First-principles data

Fe7Co8Te2 [P4mm, #99] by DFT-r2SCAN → bulk modulus B 119 GPa